Simulation summary

## TaFe4Al3 [P4/mmm]
r2SCAN results
max. atomic-sphere spin moment m_s: 2.19 Bohr magnetons

## monoclinic intermetallic La3Co2Ga4 [C2/m, no. 12]
r2SCAN results
max. atomic-sphere spin moment m_s: 1.47 Bohr magnetons

## tetragonal intermetallic FeNiAl2 [P4/mmm, no. 123]
r2SCAN results
max. atomic-sphere spin moment m_s: 1.19 Bohr magnetons

## tetragonal intermetallic VCu5Al2 [P4/mmm, no. 123]
r2SCAN results
max. atomic-sphere spin moment m_s: 1.88 Bohr magnetons

## orthorhombic intermetallic HfCrAl4 [Pmma, no. 51]
r2SCAN results
max. atomic-sphere spin moment m_s: 1.90 Bohr magnetons

## monoclinic magnesium manganese indium chloride (MgMnInCl5) [C2/c, no. 15]
r²SCAN+U+rVV10 results
max. atomic-sphere spin moment m_s: 4.34 Bohr magnetons

## orthorhombic intermetallic TiZnAl [Imma, no. 74]
r2SCAN results
max. atomic-sphere spin moment m_s: 0.69 Bohr magnetons

## tetragonal intermetallic Ta6MnFe [I4/mmm, no. 139]
r2SCAN results
max. atomic-sphere spin moment m_s: 1.67 Bohr magnetons

## monoclinic cesium hexachlorotungstate(V) (CsWCl6) [C2/c, no. 15]
r²SCAN+U+rVV10 results
max. atomic-sphere spin moment m_s: 0.64 Bohr magnetons
average spin splitting within 1 eV below the valence band maximum: 0.058 eV
splitting between spin-up and spin-down bands averaged over the bottom 1 eV of empty states: 0.032 eV
energy change from the most favourable altermagnetic order to the most favourable competing order: 0.2 meV per magnetic atom

## tetragonal titanium iron arsenide (Ti10FeAs5) [I422, no. 97]
r2SCAN results
max. atomic-sphere spin moment m_s: 1.94 Bohr magnetons

## K2Co(SeO4)2·2H2O [P-1]
r²SCAN+U results
max. atomic-sphere spin moment m_s: 2.64 Bohr magnetons

## C20H20Cl2MnN4O2 [P-1]
r²SCAN+rVV10 results
max. atomic-sphere spin moment m_s: 4.24 Bohr magnetons

## orthorhombic intermetallic Sc3CoCu2 [Cmmm, no. 65]
r2SCAN results
max. atomic-sphere spin moment m_s: 1.33 Bohr magnetons

## monoclinic cobalt nickel pyrophosphate (NiCoP2O7) [C2, no. 5]
r²SCAN+U results
max. atomic-sphere spin moment m_s: 2.64 Bohr magnetons

## monoclinic IrH2Cl6 [C2/c, no. 15]
r²SCAN+rVV10 results
max. atomic-sphere spin moment m_s: 0.45 Bohr magnetons

## trigonal YCrP2O8 [P-3m1, no. 164]
r²SCAN+U results
max. atomic-sphere spin moment m_s: 2.41 Bohr magnetons